Calculated properties

compound  system  method  remark  adsorption energy (negative if bound) [eV]
H₂S on the pristine bixbyite In₂O₃ (111) surface  molecular adsorbate, areal density 0.56 nm⁻²  HSE06-D3//r²SCAN+rVV10  not checked against measurements; at best metastable, as a reacted form is lower in r2SCAN+rVV10  -0.72
Mg(EtCp)2 adsorbed on α-cristobalite SiO2(101) with 4.9 single silanols per nm²  coverage 0.61 per nm², intact  RPBE-D3//r²SCAN+rVV10  the same calculation in r2SCAN+rVV10 missed its lab check  -0.78